crystal; space group; system; method; remark; result
trigonal Zn3S2Se; No. 157; -; LDA; -; mean electron mass 0.14 electron masses
rhombohedral Y2FeAl3; No. 166; -; r2SCAN+rVV10; -; "density of states within about 0.2 eV of the Fermi level 0.742 states/eV per atom; spin polarisation near the Fermi level -18.19 %; largest spin moment on one atom 2.781 μB"
Sr3Zr2NbO9; P-3m1; +1.5% uniaxial strain along [11-20]; GGA-PBE; -; volume 14.2 Å³ per atom
trigonal WNbSSe3; No. 156; -; PBE+D3(BJ); -; density of states within about 0.2 eV of the Fermi level 0.492 states/eV per atom
tetragonal In4P2AsSb; No. 115; -; GGA-PBEsol; -; "elastic constant C44 33.99 GPa; Poisson's ratio (Hill average) 0.300; Vickers hardness (empirical estimate) 3.925 GPa; longitudinal speed of sound in a polycrystal 4.154 km/s; transverse speed of sound in a polycrystal 2.221 km/s; elastic Debye temperature 242.4 K"
trigonal CoNiAs2; No. 164; -2.4% axial strain along [11-20] at fixed cross-section; r²SCAN; -; "density of states within about 0.2 eV of the Fermi level 0.623 states/eV per atom; mean Fermi velocity 4.546 10⁵ m/s"
AgPtCu6; P-6m2; -; GGA-PBEsol; -; density of states within about 0.2 eV of the Fermi level 0.299 states/eV per atom
CuO; R-3m; on the lattice of NiO; LAK; -; density of states within about 0.4 eV of the Fermi level 0.732 states/eV per atom
orthorhombic BaPbZr2O6; No. 25; -; RPBE; doubtful; hole mass (harmonic mean over directions) 1.753 m_e
cubic Cd3SiO; No. 221; -; SevenNet-l3i5 (machine-learned potential); -; "shear modulus (Hill average) 9.63 GPa; Young's modulus (Hill average) 27.54 GPa; elastic constant C11 112.8 GPa; elastic constant C12 41.69 GPa; elastic constant C44 2.29 GPa; Poisson's ratio (Hill average) 0.430"
cubic TiMo; No. 221; -; GGA-PBEsol; -; "density of states within about 0.2 eV of the Fermi level 1.688 states/eV per atom; mean Fermi velocity 4.241 10⁵ m/s; energy relative to the Cmmm structure 45.51 meV/atom"
monoclinic zirconium dioxide; -; (010) in-plane biaxial strain of -0.75%; LDA; doubtful; hole mass (harmonic mean over directions) 2.181 m_e
monoclinic In2Ga3B3N8; No. 6; -; r²SCAN; -; mean distance from the B site to its 4 nearest neighbours 1.700 Å
trigonal InGa3Te4; No. 156; -; PBE+D3(BJ); -; volume 31.1 Å³ per atom
In2PSb; P-4m2; P-4m2 order with 50% unlike pairs; PET-OMAD-S (machine-learned potential); -; "shear modulus (Hill average) 23.00 GPa; Young's modulus (Hill average) 60.07 GPa; highest zone-centre vibration of the computed cell 291.5 cm⁻¹; energy relative to the Pmm2 order -0.107 meV/atom"
orthorhombic NaFeH4; No. 65; -; rev-vdW-DF2; -; calculated band gap 0.00 eV
rhombohedral Si7C6Ge; No. 160; at p = 8 GPa; GGA-PBEsol; -; calculated band gap 0.00 eV
monoclinic TaPtS4; No. 10; at p = 1.5 GPa; optB88-vdW; -; density of states within about 0.2 eV of the Fermi level 0.574 states/eV per atom
V3GeSe8; -; two-dimensional (2D) nanosheet; LDA; doubtful; work function 5.43 eV
GeSi2; P-3m1; -; PBE0; -; calculated smallest direct gap 2.642 eV
cubic magnesium stannide (Mg2Sn); No. 225; using the Mg2Ge cell parameters; GGA-PBE; -; "shear modulus (Hill average) 33.88 GPa; Young's modulus (Hill average) 89.42 GPa; elastic constant C11 120.0 GPa; elastic constant C12 63.92 GPa; elastic constant C44 38.44 GPa; Poisson's ratio (Hill average) 0.320"
NiAs-type SnCu; -; uniaxial [0001] strain of -4.5%; LDA; doubtful; energy relative to the unstrained cell 20.60 meV/atom
tetragonal Zn5Se4Te; No. 119; (100) in-plane biaxial strain of +1%; GGA-PBE; -; "energy relative to the unstrained cell 1.450 meV/atom; mean in-plane stress, positive in tension 1.025 GPa"
arsenic selenide (As2Se3); -; two-dimensional (2D) nanosheet, uniaxial strain εxx = +1.2%, x ∥ shortest lattice vector; GGA-PBEsol; -; "energy relative to the unstrained cell 0.881 meV/atom; uniaxial stress, positive in tension 0.715 N/m"
ScSbGe2Te2; P4mm; -; GGA-PBE; -; volume 24.7 Å³ per atom
trigonal Ga2InAlSb4; No. 156; -; GGA-PBEsol; -; energy of formation -0.08 eV per atom
monoclinic PtRuNi2Si4; No. 6; -; MACE-MPA-0 (machine-learned potential); -; bulk modulus 171 GPa
rhombohedral InB3N2As2; No. 160; at p = 8 GPa; GFN1-xTB (tight binding); -; volume 11.5 Å³ per atom
orthorhombic HfPtSi; No. 62; -; GGA-PBE; -; energy of formation -1.08 eV per atom
rhombohedral InAl3O6; No. 146; (10-10) in-plane biaxial strain of -1.5%; GGA-PBE; -; volume 9.5 Å³ per atom
TbAg2Ga; Fm-3m; -; MACE-MPA-0 (machine-learned potential); -; energy of formation -0.33 eV per atom
orthorhombic In3P2As; No. 25; (001) in-plane biaxial strain of -2%; PET-OMat-S+D3(BJ) (machine-learned potential); -; "energy relative to the unstrained cell 5.293 meV/atom; mean in-plane stress, positive in tension -1.637 GPa"